Computed values

[optB88-vdW//r²SCAN+rVV10] amorphous SiO2 film surface with an areal OH density of 4.1/nm², RuO4 adsorbed on a full inhibitor layer of (dimethylamino)trimethylsilane (bound by SiMe3(NMe2) + H* → SiC3H9* + C2H7N; 2.8 per nm²), less one molecule per cell,, 1.45 nm² surface unit cell (remark: not checked against measurements; one patch of a glass that a learned potential made; the slab has a lower form): molecular adsorption energy, E(surface + molecule) − E(surface) − E(molecule) = -0.57 eV